First-principles data

Zr3Pt (space group Pm-3n) by r2SCAN+rVV10 -> fraction of incident solar radiation absorbed by a flat surface 33 %, −ε$_1$/ε$_2$ at 633 nm 0.27, spectral reflectance at 633 nm 65 %, visible light transmission (VLT) at 10 nm film thickness 15 %, difference in %R between polarizations (λ = 633 nm) 0 points, imaginary part of the interband dielectric function averaged over 800–2500 nm 52.5
Ni$_3$S$_8$ (space group R$\bar{3}$) by r2SCAN -> cell volume per atom 16.2 Å3/atom